Crystal	Symmetry	Functional	Remark	Result
tetragonal FrLiCuPo2	I-4m2	PET-MAD-S 1.6 (machine-learned potential)	doubtful: it relaxed to a cell whose proportions differ from the given one's by over 8%	formation enthalpy -0.57 eV per atom
Zn2Cd2SeS3	P1	GGA-PBEsol	-	electron effective mass 0.11 mₑ